Simulation summary

non-crystalline HfO₂ with 6.7 surface OH groups per square nanometer, reaction GeCl4 → GeCl3* + Cl*, 1.19 nm² cell, gas at 10 Pa by transition-state theory on ωB97M-V//r2SCAN+rVV10 (remark: r2SCAN+rVV10 missed its lab check on sticking probabilities; a higher saddle may lie on the way; a lower path may exist; one patch of a glass that a learned potential made; the product can fall back, so it assumes a further step that takes 1 s; with estimated vibrations) => lg(r_net / s⁻¹) per site, competing pathways excluded, T = 150 °C 2.4, lg(r_net / s⁻¹) per site, competing pathways excluded, T = 250 °C -0.1, lg(r_net / s⁻¹) per site, competing pathways excluded, T = 350 °C -2.3, lg(r_net / s⁻¹) per site, competing pathways excluded, T = 450 °C -3.9